DFT results

β-SrGeP₂O₈ by DFT (PBEsol) → elastic Debye temperature 537.4 K
SrZrSeO6 in P312 by r2SCAN meta-GGA → hole mass (harmonic mean over directions) 4.762 m_e
Ti₄InN₂S in P6̄m2, biaxially strained by +2.4% in the (112̄0) plane by WC → calculated band gap 0.00 eV
Ir₂Sn in Pnma by r2SCAN+SOC → volume 16.1 Å³/atom
Ag₈In₃Sn in R3m, uniaxially strained by +1% along [0001] by HSE12 → density of states within about 0.4 eV of the Fermi level 0.289 states/eV per atom, energy relative to the unstrained cell 0.388 meV/atom, uniaxial stress, positive in tension 0.734 GPa
AlInS₃ in R3m by TASK → mean electron effective mass 0.36 m_e
Zn2SSe in Cm, Cm order with 44% unlike pairs by r2SCAN meta-GGA → formation energy -0.90 eV/atom
Rb2MnFeC6N6 in Fm-3m, +1% uniaxial strain along [111], other dimensions held by HSE06 hybrid DFT (remark: doubtful) → calculated band gap 2.45 eV
Li₂FeO₄ in Cmcm by DFT (PBEsol) (remark: not the ground state) → largest spin moment on one atom 1.254 μB
MnNbSe₃ in P2₁/m, lattice fixed to that of MnVSe₃ by PBEsol+DMFT → largest lasting moment of a d shell in the paramagnet 3.558 μB, largest instantaneous moment of a d shell 3.731 μB
CsCrO2 in Fd-3m by MACE-MPA-0 (machine-learned potential) → shear modulus (Hill average) 9.98 GPa, Young's modulus (Hill average) 28.56 GPa, elastic constant C11 72.20 GPa, elastic constant C12 66.86 GPa, elastic constant C44 22.08 GPa, Poisson's ratio (Hill average) 0.431
Sr₂Cu₃O₅ in Cmmm, uniaxially strained by +0.8% along [100] by r2SCAN meta-GGA → density of states within about 0.2 eV of the Fermi level 0.313 states/eV per atom, energy relative to the unstrained cell 0.467 meV/atom, uniaxial stress, positive in tension 1.502 GPa
Cu₃NbS₄ in I4̄2m, lattice fixed to that of Cu₃NbSe₄ by SCAN → calculated smallest direct gap 0.672 eV
Sr₂Sc₂O₅ in P4/mmm, lattice fixed to that of Sr₂Lu₂O₅ by v2-sregTM (remark: doubtful) → hole mass (harmonic mean over directions) 1.261 m_e
Cr₂Fe₅Ni in I4/mmm by MEAM (force field) → elastic constant C44 75.20 GPa, Poisson's ratio (Hill average) 0.379, longitudinal speed of sound in a polycrystal 5.612 km/s, transverse speed of sound in a polycrystal 2.479 km/s, elastic Debye temperature 366.7 K
Ag3AlGa2S6 in P31m, P31m order with 67% unlike pairs by HSEsol → median energy of the optical transitions 5.949 eV